1. Ruddlesden-Popper Ba2SnO4 in I4/mmm: AFQMC on cohesion (with the RPA's size correction) cohesive energy by AFQMC 5.233 eV per atom, share of the cohesive energy that comes from correlation 40 %
2. CuZr2GeSi3(1 7 1) surface in Cmcm: r²SCAN surface energy 1.69 J/m2
3. Th8C7 in Fm-3m: r²SCAN formation energy -0.39 eV/atom
4. MnCoAl2 in I4/mmm: r²SCAN volume 12.5 Å³/atom
5. Cr2V3B6(1 3 1) surface in Cmmm, spin polarisation off: r²SCAN surface energy 2.89 J/m2
6. In2Te2Se in Cc: r2SCAN+rVV10 net magnetic moment 0.00 μB/atom
7. ThB2C2 in P4/mbm: derived from the RPA on the volume (on r2SCAN's orbitals) mass of Th per volume by the RPA 6.99 g/cm³
8. L12 Fe3Ge: PBEsol+DMFT at 600 K with a fixed double counting magnetic ions' share of the states at the poorer edge of the gap by DMFT, taken as 0 if there is no gap or a wide band sets it 0.00 %, mean lasting moment of the Fe atoms by DMFT 1.72 μB